triclinic CdAgLiSiSe₃Te (space group P1, #1) by DFT-PBEsol → harmonic mean of the directional hole effective masses 0.821 mₑ, G_Hill 14.78 GPa, VRH Young's modulus 39.65 GPa, maximum zone-centre phonon frequency ω_max of the modelled cell 410.4 cm^-1, formation energy referenced to the Cm phases of Ag₂CdSiSe₃Te and Li₂CdSiSe₃Te -3.517 meV per atom, polycrystalline Poisson's ratio ν (Hill average) 0.342
WCuAl (space group P3112) by HISS+SOC → volume per atom 14.3 Å³/atom
antiperovskite Ca3SnO (space group Pm-3m), -4.5% uniaxial strain along [111] by DFT-PBEsol → strain energy 18.45 meV per atom, σ (uniaxial, tension positive) -6.053 GPa
orthorhombic Al₂GaBP₄ (space group Pmm2, #25), at a pressure of 3 GPa by DFT-HSE06 → volume per atom 17.5 Å³/atom